Compound; Case; Method; Remark; P 2p core-level binding energy shift relative to substitutional P on the Si site in charge state +1 [eV]
4H-CSi; P incorporated on the Si sublattice next to B incorporated on the C sublattice, 4H polytype, charge 0, on the C site with 4 Si at 1.89 Å and the Si site with 4 C at 1.88 to 1.89 Å, atom: P with 3 C at 1.84 Å and 1 B at 1.85 Å, part of the defect; HSE06 ΔSCF on r²SCAN geometries; such values missed their lab check, which had only other elements; -1.27